DFT results

Q: What does rev-vdW-DF2 give for the surface reaction ZrBr4* + AlI3* → AlBrI3* + ZrBr3* on Al-terminated D0_23-ZrAl3(110) (remark: this method puts whole depositions too far uphill)?
A: The reaction energy (each species adsorbed separately) is 1.53 eV.

Q: What does HSE06-D3(BJ)//r2SCAN+rVV10 give for the etch step H(g) → H (on the site's neighbour Si), with the surface's Si-Si parted (the first reaction of H• near the Ge-Si back bond of (*Ge)(*Si)(*SiH)GeH) on Si0.5Ge0.5(100)-(2×1), with one H on each dimer atom (near the site: one Si that starts bonded to Si at 2.34, Si at 2.36, Si at 2.39 and Ge at 2.40 Å, 1.22 nm² cell) (remark: not checked against measurements; one random arrangement of the alloy)?
A: The reaction energy (from the separated reactants to the product) is -0.95 eV.

Q: What does r2SCAN+rVV10 give for the reaction Sn-O + HCl → Sn-Cl + H-O of one molecule with one Sn-O bond in SnO2 glass (at a typical 2.05 Å bond making Sn–O–Sn angles of 102° and 130°, target Sn bonded to 6 O, leaving O to 3 Sn) (remark: this method missed its lab check on reaction energies; a learned potential made the glass; other bonds change too; the search is unsure in glasses with a metal; the molecule falls apart with no barrier; includes a lasting rearrangement of the glass)?
A: The reaction energy (from the free gas and the empty glass, negative if favourable) is 2.07 eV.

Task: estimate the HSE06-D3(BJ)//r2SCAN+rVV10 result for the etch step (*As)2(*AsH)GaF → the surface without it + GaF(g) (GaF leaving; once the site has reacted with 1 HF) on adsorbate-free GaAs(110) (simulation cell of 1.35 nm²) (remark: not checked against measurements).
Answer: reaction energy (to the separated products) 2.81 eV and desorption energy of the gaseous product 1.08 eV

Q: What does r2SCAN+rVV10 give for the reaction SiH2Cl* + H* → SiH2* + HCl(g) (elimination from an adsorbed fragment; the group's Cl leaves with the other site's H) at the two atoms of one dimer (Ge-SiH2Cl and Ge-H) on otherwise H-covered Ge(001)-2×1 (2.56 nm² cell) (remark: not checked against measurements; the path's product lies well above the lowest)?
A: The reaction energy (to the separated products) is 2.66 eV, the reaction energy (to the adsorbed products, before desorption) is 2.39 eV and the desorption energy of the gaseous product is 0.26 eV.

Q: What does RPBE//rev-vdW-DF2 give for the surface reaction HCOOH_ads → COOH_ads + H_ads on Ru(0001) with 5.9 × 10¹⁴ cm⁻² of preadsorbed O (in-plane cell area 1.02 nm²) (remark: not checked against measurements)?
A: The reaction energy (each species adsorbed separately) is 0.20 eV.

Task: estimate the rev-vdW-DF2 result for the reaction SiF2(CH3)2* → SiF2CH3* + CH3* on Pt(111) (remark: not checked against measurements).
Answer: reaction energy (each species adsorbed separately) -0.92 eV

Q: What does HSE06-D3(BJ)//r2SCAN+rVV10 give for the etch step *Y + *OH + HF(g) + HF(g) → *Y-F + HF(g) + H2O(g) (HF turning OH into H2O, with a second HF as the proton's relay) on hydroxylated bixbyite Y2O3(111), with 3.1 bridging OH per nm² (surface area of 1.94 nm² per cell) (remark: not checked against measurements; the product is barely a minimum)?
A: The reaction energy (from the separated reactants to the adsorbed products, before desorption) is -2.44 eV and the desorption energy of both gaseous products is 1.84 eV.

Q: What does optB88-vdW//rev-vdW-DF2 give for the reaction HfCp2Cl2* + SiI3* → HfCp2Cl* + SiClI3* on Si-terminated HfSi(210) (axes b < c < a) (remark: this method puts whole depositions too far uphill; an adsorbate has partly split; a pose with a barely broken bond is lower)?
A: The reaction energy (each species adsorbed separately) is 0.90 eV.

Q: What does r2SCAN+rVV10//rev-vdW-DF2 give for the elementary step SiHCl3* → SiHCl2* + Cl* on the Ni/Si-terminated NiSi(111) surface precovered by 1.9 acac nm⁻² (1.54 nm² cell, acac: acetylacetonate) (remark: not checked against measurements)?
A: The reaction energy (each species adsorbed separately) is -1.33 eV.

Q: What does RPBE//r2SCAN+rVV10 give for the ligand transfer F* + AlCl(CH3)2 → Cl* + AlF(CH3)2, which hands Cl to a top In atom (originally bonded to 6 F; already with 1 Cl in place of as many F) on InF3(01-12) facet (surface area of 1.17 nm² per cell) (remark: not checked against measurements; other bonds change too)?
A: The reaction energy (from the separated reactants to the separated products) is -0.04 eV, the reaction energy (from the separated reactants to the adsorbed products, before desorption) is -1.34 eV and the desorption energy of the gaseous product is 1.30 eV.

Q: What does r2SCAN+rVV10 give for the reaction Sr-O + HF → Sr-F + H-O of one molecule with one Sr-O bond in amorphous SrTiO3 (at one 2.65 Å bond picked as typical, with the attacked Sr bonded to 7 O, and the leaving O to 1 Ti and 3 Sr at angles of 101°, 116° and 125° to the bond) (remark: this method missed its lab check on reaction energies; a learned potential made the glass; other bonds change too; the search is unsure in glasses with a metal; the molecule falls apart with no barrier)?
A: The reaction energy (from the free gas and the empty glass, negative if favourable) is -1.07 eV.